First-principles data

Compound & Functional & Remark & Standard deviation over samples of the barrier to long-range migration out of the deepest site, charge state +1 [eV] \\
\hline
H_i defect in amorphous In-Si oxide, cation ratio In:Si = 14:1 & HSE & a learned potential made the glass; the activation energy is too high, to judge by measurements on In-Ga-Zn oxides & 0.12 \\
H_i in a-In-Sn-Zn-O (In:Sn:Zn = 4:1:1) & r²SCAN & a learned potential made the glass; the activation energy is too high, to judge by measurements on In-Ga-Zn oxides & 0.11 \\